Calculated properties

Crystal & Functional & Remark & Result \\
\hline
one Mn atom on free-standing graphene with a divacancy rebuilt as three pentagons and three heptagons & r2SCAN+rVV10 & this method missed its lab check & binding energy at the most stable site, relative to the free atom (positive = bound) 1.76 eV; E$_{f}$ at the lowest-energy site (μ_Mn = bulk Mn) 1.69 eV; energy of the lowest-energy site referenced to the adatom on the pristine sheet -1.35 eV \\
single Cd atom on free-standing monolayer 1H-WSe$_{2}$ with a single W vacancy & HSE06+rVV10 on r2SCAN+rVV10 geometries & the same calculation in r2SCAN+rVV10 missed its lab check & binding energy at the most stable site, relative to the free atom (positive = bound) 2.80 eV; energy of the lowest-energy site referenced to the adatom on the pristine sheet -2.56 eV \\